DFT results

We ran r²SCAN+U on vanadyl selenite (VO(SeO3)) in P21/c and found that its electron effective mass along a is 1.4 m_0, its effective electron mass along c* is 4.1 m_0 and its me* along b is 6.0 m_0.

We ran r²SCAN+U+rVV10 on cesium yttrium manganese iodide (CsYMnI6) in P312 and found that its in-plane (ab) electron effective mass is 1.2 m_0 and its effective mass of electrons along the crystallographic c axis is 6.2 m_0.

When Rb2Zn(CO3)2 in C2/m is calculated with r²SCAN, the me* along b is 0.44 m_0, the electron effective mass along an axis tilted 22 degrees from [101] is 1.6 m_0 and the electron effective mass along an axis tilted 11 degrees from [10−1] is 2.6 m_0.

When Ba3Cu2O4F2 in I4/mmm is calculated with r²SCAN, the in-plane (ab) electron effective mass is 0.58 m_0.

We ran r²SCAN on sodium lithium iridium oxide (Na2LiIrO4) in P2/m and found that its me* along b is 4.7 m_0, its electron effective mass along an axis tilted 7 degrees from [101] is 11 m_0 and its electron effective mass along an axis tilted 3 degrees from [10−1] is 30 m_0.

We ran r²SCAN+rVV10 on RbAg2VS4 in Ama2 and found that its effective mass of electrons along the crystallographic c axis is 3.2 m_0, its electron effective mass along a is 6.0 m_0 and its me* along b is 8.2 m_0.

When K7CaGd2B15O30 in R32 is calculated with r²SCAN, the in-plane (ab) electron effective mass is 0.67 m_0 and the effective mass of electrons along the crystallographic c axis is 0.66 m_0.

We ran r²SCAN on CuScAs2O7 in C2 and found that its electron effective mass along an axis tilted 9 degrees from [101] is 0.43 m_0, its electron effective mass along an axis tilted 11 degrees from [10−1] is 0.49 m_0 and its me* along b is 0.56 m_0.

When gadolinium molybdenum oxide (GdMo5O8) in P21/c is calculated with r²SCAN+U, the me* along b is 6.7 m_0, the electron effective mass along an axis tilted 3 degrees from [10−1] is 9.6 m_0 and the electron effective mass along an axis tilted 10 degrees from [101] is 12 m_0.

When marcasite FeTe2 in Pnnm is calculated with r²SCAN, the me* along b is 1.2 m_0, the electron effective mass along a is 1.4 m_0 and the effective mass of electrons along the crystallographic c axis is 1.8 m_0.

We ran r²SCAN on Na2ThUN4 in P2/m and found that its me* along b is 3.7 m_0, its electron effective mass in a direction tilted 18 degrees from the c axis is 5.8 m_0 and its me* at 18° from the (100) plane normal is 16 m_0.

We ran r²SCAN+U on Na2Co(CO3)2 in P-1 and found that its electron effective mass in a direction tilted 2 degrees from the a axis is 46 m_0.

We ran r²SCAN on scheelite-type strontium chromate and found that its in-plane (ab) electron effective mass is 2.3 m_0 and its effective mass of electrons along the crystallographic c axis is 5.1 m_0.

We ran r²SCAN+rVV10 on C15H15N3O2S in P-1 and found that its electron effective mass in a direction tilted 30 degrees from the a axis is 2.4 m_0 and its electron effective mass along an axis tilted 7 degrees from [110] is 8.5 m_0.

We ran r²SCAN on Ge2OF5 in C2/m and found that its me* along b is 0.47 m_0, its electron effective mass in a direction tilted 11 degrees from the a axis is 0.57 m_0 and its electron effective mass at 11° from the normal to the ab plane is 0.79 m_0.

When SnSb2Te4 in R-3m is calculated with r²SCAN+rVV10, the in-plane (ab) electron effective mass is 0.12 m_0 and the effective mass of electrons along the crystallographic c axis is 0.47 m_0.

We ran r²SCAN on copper indium oxide (Cu3In3O8) in P21/c and found that its me* along b is 3.9 m_0, its conduction-band effective mass along the bc-plane normal is 4.3 m_0 and its effective mass of electrons along the crystallographic c axis is 14 m_0.

When CsH2Br3 in C2/c is calculated with r²SCAN+rVV10, the electron effective mass in a direction tilted 3 degrees from the a axis is 0.31 m_0, the me* along b is 0.38 m_0 and the electron effective mass at 3° from the normal to the ab plane is 0.51 m_0.

We ran r²SCAN+rVV10 on C3H10Cu2N14 in P-1 and found that its me* along b is 21 m_0.

We ran r²SCAN+rVV10 on Al2SbP in I-42d and found that its in-plane (ab) electron effective mass is 0.29 m_0 and its effective mass of electrons along the crystallographic c axis is 0.62 m_0.

We ran r²SCAN+rVV10 on LuSCl in Pmmn and found that its electron effective mass along a is 0.44 m_0, its effective mass of electrons along the crystallographic c axis is 0.89 m_0 and its me* along b is 1.4 m_0.

We ran r²SCAN on K2Ti2O5 in C2/m and found that its me* along b is 1.5 m_0 and its electron effective mass along a is 2.5 m_0.

We ran r²SCAN on potassium indium molybdenum oxide (KInMo2O8) in Pnma and found that its me* along b is 1.6 m_0, its effective mass of electrons along the crystallographic c axis is 17 m_0 and its electron effective mass along a is 20 m_0.

When cesium rubidium potassium fluoride (Cs3Rb2KF6) in C2/m is calculated with r²SCAN, the electron effective mass at 2° from the normal to the ab plane is 0.48 m_0 and the conduction-band effective mass normal to that direction is 0.44 m_0.

We ran r²SCAN on lithium barium iridium fluoride (LiBaIrF6) in P312 and found that its in-plane (ab) electron effective mass is 12 m_0 and its effective mass of electrons along the crystallographic c axis is 6.7 m_0.

We ran r²SCAN on Ba3SiO5 in I4/mcm and found that its in-plane (ab) electron effective mass is 5.9 m_0 and its effective mass of electrons along the crystallographic c axis is 0.76 m_0.

We ran r²SCAN+rVV10 on CsKPo2 in P-6m2 and found that its in-plane (ab) electron effective mass is 1.4 m_0 and its effective mass of electrons along the crystallographic c axis is 0.082 m_0.

When calcium vanadium oxide (CaV2O4) in P21/c is calculated with r²SCAN+U, the me* along b is 4.2 m_0 and the electron effective mass along a is 17 m_0.

We ran r²SCAN+rVV10 on C11H11NO6 in P-1 and found that its electron effective mass along an axis tilted 11 degrees from [101] is 4.6 m_0, its electron effective mass along an axis tilted 21 degrees from [1−10] is 13 m_0 and its electron effective mass along an axis tilted 22 degrees from [110] is 22 m_0.

When CsBiGeI6 in P312 is calculated with r²SCAN+rVV10, the in-plane (ab) electron effective mass is 2.0 m_0 and the effective mass of electrons along the crystallographic c axis is 2.2 m_0.

We ran r²SCAN+rVV10 on BaCaMgAsP in Cmc21 and found that its electron effective mass along a is 0.18 m_0, its effective mass of electrons along the crystallographic c axis is 0.73 m_0 and its me* along b is 1.0 m_0.

When Ag2PbPuBr8 in P-1 is calculated with r²SCAN+rVV10, the electron effective mass in a direction tilted 10 degrees from the c axis is 13 m_0 and the electron effective mass along an axis tilted 27 degrees from [1−10] is 46 m_0.